DFT (r2SCAN) predicts that LaAg2In3 [C2/m] has an ωp of 3.56 eV, an rms Fermi velocity ⟨v_F²⟩^(1/2) of 5.39 ×10⁵ m/s, a figure of merit ρ0λ of 21.9 ×10⁻¹⁶ Ω m², a minimum plasma frequency of 2.57 eV, an ωp,max of 4.53 eV and a resistivity × MFP along the best axis of 14.2 ×10⁻¹⁶ Ω m².
DFT (r2SCAN) predicts that Mg3Pd12Pt [P4/mmm] has an ωp of 4.43 eV, an rms Fermi velocity ⟨v_F²⟩^(1/2) of 3.07 ×10⁵ m/s, a figure of merit ρ0λ of 9.90 ×10⁻¹⁶ Ω m², a minimum plasma frequency of 3.70 eV, an ωp,max of 4.75 eV and a resistivity × MFP along the best axis of 9.02 ×10⁻¹⁶ Ω m².
DFT (r2SCAN) gives ScNiPdGa [F-43m] an ωp of 5.67 eV, an rms Fermi velocity ⟨v_F²⟩^(1/2) of 5.89 ×10⁵ m/s and a figure of merit ρ0λ of 9.16 ×10⁻¹⁶ Ω m².
DFT (r2SCAN) predicts that Cu3O4 [P21/c] has an ωp of 1.79 eV, an rms Fermi velocity ⟨v_F²⟩^(1/2) of 1.90 ×10⁵ m/s, a figure of merit ρ0λ of 32.1 ×10⁻¹⁶ Ω m², a minimum plasma frequency of 1.58 eV, an ωp,max of 2.07 eV and a resistivity × MFP along the best axis of 23.7 ×10⁻¹⁶ Ω m².